First-principles data

HSE06 hybrid DFT gives monoclinic C10H10Br2Cl4N2O2U (C2/m) a calculated band gap of 4.3 eV.
GW (G0W0@r2SCAN) gives orthorhombic CdSiN2 (Pna21) a calculated band gap of 3.0 eV.
r2SCAN meta-GGA predicts that monoclinic Ag8Zn2Sn (P2/m) has a calculated band gap of 0.0 eV.
HSE06 hybrid DFT gives tetragonal Tm2MgGe2 (P4/mbm) (remark: 4f levels left out) a calculated band gap of 0.0 eV.